Computed values

When the (010) surface of monoclinic wolframite-type CuWO4 (P2/c) (5.5 Å film) is calculated with DFT (PBEsol) (remark: not the ground state), the E_vac − EF is 6.6 eV.

When Br substituting for Te (next to 3 Hf) in a sheet of Hf3SnSe6Te2 (1 in 6) is calculated with r2SCAN meta-GGA, the density of states within about 0.4 eV of the Fermi energy is 0.130 states/eV per atom.

When a (11-20) film of BaLa3 (about 11 Å thick, with Sr for the outermost Ba) is calculated with HSE12s, the computed bandgap energy is 0.0 eV.

When a neutral calcium-site vacancy (V_{Ca}) in BaCaZnS3 (Cmcm) (36-atom supercell, referenced to the pure elements) is calculated with PET-OMat-S (machine-learned potential), the energy of formation is 6.9 eV.

We ran DFT-LDA on a neutral Ag vacancy (site 1 of 2) in Ag4Al3 (R3) (28-atom cell, Ag-rich) (remark: doubtful: it includes the strain energy of another functional's geometry) and found that its energy of formation is 0.9 eV.

We ran r2SCAN meta-GGA on ruthenium on the rhodium site (Ru_{Rh}) in Hf2Ti3Rh (R-3m) (site fraction 1/4) and found that its lattice parameter a is 5.554 Å, its lattice constant c is 12.09 Å, its average of the 6 shortest interatomic distances from the doping site is 2.553 Å and its lattice volume change on a per-atom basis is -0.091 %.

We ran PET-OMat-S (machine-learned potential) on Ni3PdAl4Pb4 (P-43m) and found that its B0 is 87 GPa.

When Cd4S3Te (Cm) is calculated with TM, the optical absorption threshold at 10 per micron is 2.657 eV, the reflectance at 589 nm is 22.62 %, the refractive index at a wavelength of 589 nm is 2.782, the k at 589 nm is 0.280, the refractive index at a wavelength of 193 nm is 1.952 and the k at 193 nm is 1.613.